optB88-vdW gives rhombohedral Mg$_{3}$Pb$_{5}$S$_{7}$Se (R3m) (+1.6% isotropic strain within the (0001) plane) a computed minimum direct band gap of 0.834 eV. DFT (PBEsol) gives orthorhombic Pd$_{2}$InAs (Pmn2$_{1}$) a formation energy of -0.46 eV/atom. GFN1-xTB (tight binding) predicts that SiGe (P-6m2) (-2% uniaxial strain along [11-20]) has a volume per atom of 22.9 Å³ per atom. DFT (PBEsol) predicts that monoclinic CsGaTe$_{2}$ (C2/c) (-2% isotropic strain within the (010) plane) has an E$_{strained}$ − E$_{unstrained}$ of 3.242 meV/atom and an average in-plane stress (σ$_{xx}$ + σ$_{yy}$)/2 (tensile > 0) of -0.644 GPa. DFT (PBE) predicts that orthorhombic FePtNi$_{6}$ (Cmcm) has a total magnetic moment per atom of 0.88 μB per atom. DFT (PBEsol) predicts that monoclinic ScInN$_{2}$ (C2/m) (strained +1.5% in shear between [001] and [010]) has a lowest optical phonon frequency at Γ (imaginary shown as negative) of 123.6 1/cm and an average ε$_{∞}$ of 9.576. PBE+rVV10L gives rock-salt indium(III) nitride (Fm$\bar{3}$m) (at 12 GPa) a computed minimum direct band gap of 1.199 eV. Experimentally, InN (wurtzite, P63mc) at ambient pressure has a band gap of 0.7 eV (298 K, approximate). DFT (PBEsol) gives Sr2ZrSnO6 (I4/m) (+2.25% biaxial strain in the (001) plane) an E$_{strained}$ − E$_{unstrained}$ of 11.23 meV/atom and an average in-plane stress (σ$_{xx}$ + σ$_{yy}$)/2 (tensile > 0) of 5.990 GPa. DFT (PBE) gives tetragonal MnCo$_{4}$Ni$_{11}$Al$_{4}$ (P4/mmm) a total magnetic moment per atom of 0.22 μB per atom. DFT-LDA gives trigonal InAlN$_{2}$ (P3m1) (-0.75% isotropic strain within the (0001) plane) a volume per atom of 12.5 Å³ per atom. GW (G0W0 from PBEsol) predicts that Si5Ge3 (P-43m) (-2.25% uniaxial strain along [110]) has a computed minimum direct band gap of 0.634 eV. GLLB-SC gives cubic CsTlBr$_{3}$ (Fm$\bar{3}$m) a m$_{h}$* (harmonic average over directions) of 0.574 mₑ. r2SCAN meta-GGA predicts that LaB2 (I4/mmm) (remark: without LO-TO splitting) has a top zone-centre optical mode of 1121 1/cm. DFT (PBEsol) predicts that Co3RuSi4 (R3) has a density of states within about 0.2 eV of the Fermi energy of 0.604 states/eV per atom, an electron spin polarization in an energy window around E$_{F}$ of -36.76 % and a highest spin moment of any atom of 0.249 Bohr magnetons. PET-OMat-S (machine-learned potential) gives Cd3In (Pm-3m) (on the lattice of Ag3In) a K$_{0}$ of 133 GPa. GLLB-SC predicts that trigonal CdZnSSe (P3m1) (+3% isotropic strain within the (11$\bar{2}$0) plane) has a CBM effective mass of 0.13 mₑ.